Compound, System, Theory, Remark, Result
hydroxyl-terminated monoclinic HfO₂(1̄11) with 2.3 terminal and 2.3 bridged OH per nm², "band of the skeletal bend at Hf bonded to seven O (mixed with the symmetric Hf-O stretch of OH bonded to two Hf; skeletal bend at Hf bonded to two Cl and four O; 2 modes per cell) at the reacting site after the step O-HfCl3* + H2O → O-HfCl2(OH)* + HCl (earlier: HfCl4 binds at O-H and loses Cl as HCl), 1.3 nm² cell", rev-vdW-DF2, "not checked against measurements; the product may have lower forms; less sure, as it couples to atoms that were held", absolute IR intensity A per cell (E-field perpendicular to the surface) 13 km/mol
otherwise H-covered Si(110), "band of the wag of H bonded to two Si (one mode per cell) at the reacting site after the step Si2H5* → SiH* + SiH4(g) (at two bonded surface atoms (Si-Si2H5 and Si-H)), 1.3 nm² cell", r2SCAN+rVV10, "not checked against measurements; this method's intensities are noisy on Si and Ge, and weak ones by twofold or more; the product may have lower forms", absolute IR intensity A per cell (E-field perpendicular to the surface) 0.2 km/mol
a-SiO₂ surface at a coverage of 4.1 OH/nm², "band of the O-H stretch of hydrogen-bonded OH bonded to Si (the higher in wavenumber of 2 such; 2 modes per cell) at the reacting site after the step O-H* + SiMe3Cl → O-SiMe3* + HCl, 1.5 nm² cell", DFT-PBEsol, "not checked against measurements; one small patch, and a learned potential made the glass; the product may have lower forms; rough, from few k-points", IR band intensity per simulation cell (sum over both field directions parallel to the surface) 2200 km/mol
bare AlN(10-10), "band of the antisymmetric C-H stretch of CH3 bonded to Si (the higher in wavenumber of 2 such; 2 modes per cell) at the reacting site after the step SiMe3(NMe2) → SiMe3* + NMe2*, 0.9 nm² cell", r2SCAN+rVV10, not checked against measurements; the product may have lower forms, absolute IR intensity A per cell (E-field perpendicular to the surface) 0.1 km/mol
hydroxylated α-Al₂O₃(0001) (15.3 bridging OH/nm²), "band of the bend of OH bonded to two Al (the highest in wavenumber of 3 such; 6 modes per cell) at the reacting site before the step O-H* + Hf(MeCp)2Me(OMe) → O-Hf(MeCp)2(OMe)* + CH4, 1.4 nm² cell", rev-vdW-DF2, not checked against measurements, absolute IR intensity A per cell (E-field perpendicular to the surface) 50 km/mol
"NH₂/NH-terminated β-Si₃N₄(0001) (6.0 NH₂ nm⁻², 6.0 NH nm⁻²)", "band of the scissor of CH2 bonded to two C (one mode per cell) at the reacting site after the step N-H* + Si(nPr)Cl3 → N-Si(nPr)Cl2* + HCl, 1.5 nm² cell", rev-vdW-DF2, not checked against measurements; the product may have lower forms, absolute IR intensity A per cell (E-field perpendicular to the surface) 0.4 km/mol
"otherwise H-covered Ge(001)-2×1, with its top layer of Si", "band of the wag of SiH2 bonded to two Ge (mixed with the bend of SiH bonded to Cl and two Ge; one mode per cell) at the reacting site before the step Cl* + H* → HCl(g) (with both atoms from the first of two neighbouring top atoms that aren't dimerised (SiH-Cl and SiH-H); each site atom also has an outer H), 2.6 nm² cell", DFT-PBEsol, "not checked against measurements; rough, from few k-points", IR band intensity per simulation cell (sum over both field directions parallel to the surface) 46 km/mol
hydroxyl-terminated bixbyite In₂O₃(111) with 3.4 bridging OH groups per square nanometer, "band of the umbrella of CH3 bonded to Si (3 modes per cell) at the reacting site after the step O-H* + SiMe3(NMe2) → O-SiMe3* + HNMe2, 1.8 nm² cell", rev-vdW-DF2, not checked against measurements; the product may have lower forms, absolute IR intensity A per cell (E-field perpendicular to the surface) 15 km/mol